formula, symmetry, functional, result
TlAgPuCl5, C2/c, r²SCAN+rVV10, electron effective mass along c 8.7 m0
chalcopyrite copper aluminum diselenide, I-42d, DFT (r2SCAN), in-plane (ab) electron effective mass 0.17 m0; electron effective mass along c 0.16 m0
C8H8O4Zn, P-1, r²SCAN+rVV10, electron effective mass at 7° from [110] 1.1 m0; electron effective mass at 24° from [1−10] 1.5 m0; electron effective mass me* at 2° from the (001) normal 5.7 m0
Cs2Hf(BO3)2, R-3m, r²SCAN+rVV10, in-plane (ab) electron effective mass 0.77 m0; electron effective mass along c 1.2 m0
HgC12N6H8Br2, P-1, r²SCAN+rVV10, electron effective mass at 15° from the a axis 1.7 m0; effective mass mn* for electrons 12° away from the c axis 3.2 m0; electron effective mass at 2° from the normal to the ac plane 23 m0
BaSiP2, C2/c, r²SCAN+rVV10, electron effective mass me* at 3° from the (001) normal 0.90 m0; electron mass transverse to that direction 0.32 m0
BaAgAs, I41md, r²SCAN+rVV10, in-plane (ab) electron effective mass 0.098 m0; electron effective mass along c 0.060 m0
Y3PO3, C2/m, DFT (r2SCAN), out-of-plane (⊥ ab) electron effective mass m* 1.0 m0; me* along b 2.6 m0; me* along a 4.8 m0
K5Ti3F14, P4/mnc, r²SCAN+U, in-plane (ab) electron effective mass 32 m0
CsZnAlF6, Imma, DFT (r2SCAN), me* along b 0.50 m0; electron effective mass along c 0.53 m0; me* along a 0.53 m0
C11H15BO3, P-1, r²SCAN+rVV10, effective electron mass at 14° to the a* axis 18 m0; electron effective mass at 14° from [11−1] 30 m0
gadolinium disulfide, P21/c, DFT (r2SCAN), electron effective mass along c 0.36 m0; me* along b 0.37 m0; me* along a 0.61 m0
Rb2LaDySe4, P2/m, r²SCAN+rVV10, me* along b 0.55 m0; electron effective mass at 2° from the a axis 0.56 m0; electron effective mass me* at 2° from the (001) normal 0.77 m0
Li3PaS4, P2/c, DFT (r2SCAN), effective mass mn* for electrons 13° away from the c axis 11 m0; effective electron mass at 13° to the a* axis 17 m0
Na2MgCdF6, P21/c, DFT (r2SCAN), effective mass mn* for electrons 14° away from the c axis 0.59 m0; electron mass transverse to that direction 0.58 m0
C10H12N4OS, P-1, r²SCAN+rVV10, me* along a 1.8 m0; electron effective mass at 14° from the normal to the ac plane 20 m0